{"formula": "Li2SnN2", "sg": "P-3m1", "xc": "DFT (r2SCAN)", "bulk modulus [GPa]": 127}
{"formula": "Hf5Ga2N3", "sg": "R-3m", "xc": "DFT (r2SCAN)", "bulk modulus [GPa]": 186}